Calculated properties

Calculations on ordered LiInSe0.5S1.5 (C2) with r²SCAN yield an average electron effective mass of 0.30 m_0.
Calculations on LaLuNb2O8 (Cm) with r²SCAN+D3(BJ)-ATM (remark: doubtful) yield an average electron effective mass of 1.45 m_0.
With GGA-PBEsol, we obtain for ordered CsLiTe0.75Se0.25 (I4mm) (remark: doubtful) an average electron effective mass of 0.72 m_0.
Calculations on KRbCdFCl3 (Imm2) with r²SCAN yield an average electron effective mass of 0.48 m_0.